r2SCAN+rVV10 gives Ga3In2AsSb4 (Cm) (remark: doubtful: it includes the strain energy of another functional's geometry) an energy of formation of -0.22 eV/atom.
PET-OMat-S (machine-learned potential) predicts that TaMoW2CN3 (P3m1) has an energy of formation of -0.47 eV/atom.